DFT results

According to harmonic transition-state theory on r2SCAN+rVV10//rev-vdW-DF2, the reaction RuO(tmm)* → RuO* + tmm* on Ru(0001) (tmm: trimethylenemethane) (remark: the same calculation in rev-vdW-DF2 missed its lab check on barriers) has a log₁₀ of the forward rate constant k_f (s⁻¹) at 200 °C of 3.6, a log₁₀ of the forward rate constant k_f (s⁻¹) at 300 °C of 5.3, a log₁₀ of the forward rate constant k_f (s⁻¹) at 400 °C of 6.6 and a log10 of the reverse rate constant in s⁻¹ at 300 °C, per site at unit coverages of 6.6.